DFT results

r2SCAN meta-GGA run on Al2(SeO3)3 in P63/m finished: gap slope with pressure = -7.4 meV/GPa, theoretical gap slope with log volume = 0.30 eV, theoretical least direct gap slope with log volume = -0.20 eV, hydrostatic bulk modulus = 40.1 GPa
r²SCAN+rVV10 run on Cs1 Li1 Np2 Se4 in No. 63 finished: quadrupole coupling size (Li) = 0.062 MHz, highest NQR line (Li) = 0.031 MHz
r²SCAN+rVV10 run on BaSrRhGa in R3m finished: quadrupole coupling size (Ga) = 39.7 MHz, highest NQR line (Ga) = 19.8 MHz
r2SCAN meta-GGA run on Gd1 Zn1 in No. 221 finished: unscreened plasma energy of free electrons = 4.40 eV, lowest plasmon = 12.87 eV, sunlight absorbed by an opaque piece = 44 %, daylight through a 10 nm film = 24 %, mean interband ε2 from 800 to 2500 nm = 25
r2SCAN meta-GGA run on Al1 Au2 Zn1 in No. 8 finished: plasma frequency = 7.18 eV, rms Fermi velocity = 12.4 ×10⁵ m/s, resistivity times mean free path = 12.3 ×10⁻¹⁶ Ω m², lowest plasma frequency = 5.74 eV, highest plasma frequency = 8.16 eV, resistivity times mean free path along best axis = 9.55 ×10⁻¹⁶ Ω m²
r²SCAN + SOC run on BiCuP2Se6 in P-31c finished: valence spin splitting = 0.00 meV, valence spin splitting coefficient α = 0.00 eV Å, conduction spin splitting = 0.00 meV, conduction spin splitting coefficient α = 0.00 eV Å
r2SCAN meta-GGA run on Ac1 O8 Pa3 in No. 166 finished: formation energy = -3.88 eV per atom
r2SCAN meta-GGA run on Ge4 Ir1 La2 Ni3 in No. 115 finished: electrons per atom (filled shells, La 5d) = 2.3, band centre from the Fermi level (filled shells, La 5d) = -2.92 eV, electrons per atom (filled shells, La 4f) = 0.2, band centre from the Fermi level (filled shells, La 4f) = -2.00 eV, electrons per atom (filled shells, Ni 3d) = 8.8, band centre from the Fermi level (filled shells, Ni 3d) = -2.12 eV
r2SCAN meta-GGA run on Ca1 Sr3 Zn8 in No. 160 finished: elastic constant (C11) = 79.9 GPa, elastic constant (C12) = 29.2 GPa, elastic constant (C13) = 26.5 GPa, elastic constant (C33) = 78.8 GPa, elastic constant (C44) = 23.9 GPa, elastic constant (C14) = -3.4 GPa
r2SCAN meta-GGA run on BaPdInGa in R3m finished: elastic constant (C11) = 92.6 GPa, elastic constant (C12) = 47.0 GPa, elastic constant (C13) = 32.1 GPa, elastic constant (C33) = 66.4 GPa, elastic constant (C44) = 19.4 GPa, elastic constant (C14) = -1.4 GPa
r2SCAN meta-GGA run on Au2 La6 Pd1 in No. 14 finished: states at the Fermi level = 1.04 per eV per atom
r²SCAN+rVV10 run on Ba1 Cu1 Sb1 in No. 194, 121Sb Mössbauer effect finished: isomer shift against InSb (Sb) = 1.67 mm/s, quadrupole coupling (Sb) = 4.17 mm/s, field gradient Vzz (Sb) = -9.50 ×10²¹ V/m², field gradient's asymmetry (Sb) = 0.00